{"formula": "BaY2F8", "sg": "C2/m", "case": "(021) surface", "xc": "r2SCAN", "surface formation energy [J/m2]": 0.67}
{"formula": "(032) Cu2ZnSiSe3S surface", "sg": "Pc, monoclinic", "xc": "r2SCAN", "remark": "perhaps lowered by a distortion", "surface formation energy [J/m2]": 0.35}
{"formula": "Hf3Ge2", "sg": "P4/mbm", "case": "(110) surface", "xc": "r2SCAN", "surface formation energy [J/m2]": 2.10}
{"formula": "(111) Ba7TiO2(O2)7 surface", "sg": "Cm, monoclinic", "xc": "PBEsol", "remark": "perhaps lowered by a distortion", "surface formation energy [J/m2]": 0.60}
{"formula": "Fe6Co intermetallic", "sg": "R-3m, rhombohedral", "case": "(10-17) slab", "xc": "r2SCAN", "surface formation energy [J/m2]": 2.58}
{"formula": "GaAl3As4", "sg": "P-43m", "case": "(100) surface", "xc": "r2SCAN", "surface formation energy [J/m2]": 1.22}
{"formula": "strontium gallium oxide (Sr8Ga8O19)", "sg": "Cm, monoclinic", "case": "(010) slab", "xc": "r2SCAN", "remark": "perhaps lowered by a distortion", "surface formation energy [J/m2]": 1.28}
{"formula": "disodium hexatitanate (Na2Ti6O13)", "sg": "C2/m, monoclinic", "case": "(20-1) slab", "xc": "r2SCAN", "surface formation energy [J/m2]": 0.83}
{"formula": "Ce2SbTe", "sg": "P4/mmm", "case": "(111) surface", "xc": "r2SCAN+rVV10", "surface formation energy [J/m2]": 0.95}
{"formula": "barium gold antimonide (Ba6Au3Sb)", "sg": "Amm2, orthorhombic", "case": "(010) slab", "xc": "r2SCAN", "surface formation energy [J/m2]": 0.34}
{"formula": "(010) TlGe3SbTe5 surface", "sg": "Cm, monoclinic", "xc": "r2SCAN+rVV10", "remark": "perhaps lowered by a distortion", "surface formation energy [J/m2]": 0.42}
{"formula": "La4Pb3 intermetallic", "sg": "I-43d, cubic", "case": "(211) slab", "xc": "r2SCAN+rVV10", "surface formation energy [J/m2]": 1.06}